Computed values

formula	symmetry	functional	highest polar LO phonon frequency [1/cm]
Zr2Ru3Sb2	R3m	r2SCAN	271
La3ZnAlS7	P63	r2SCAN	487
Ba$_8$Al$_{10}$O$_5$(BO$_3$)$_{12}$	P$\bar{1}$	r2SCAN	1421
titanite-type CaGe2O5	C2/c	r2SCAN	852
CsHS2O7	P-1	r2SCAN	2875
Sc$_4$Hf$_3$O$_{12}$	P$\bar{1}$	r2SCAN	764
ZnMn$_3$O$_7$·3H$_2$O	R$\bar{3}$	r²SCAN+U+rVV10 and HSE06	3590
BaSrAuAs	F$\bar{4}$3m	r²SCAN and r²SCAN+rVV10	156